- Nb(110) deposited on KMgF3(110): r2SCAN+rVV10 interlayer distance at the interface 2.27 Å
- CuZn(110) deposited on Sr-terminated SrSnO3(010): r2SCAN+rVV10 interlayer distance at the interface 2.61 Å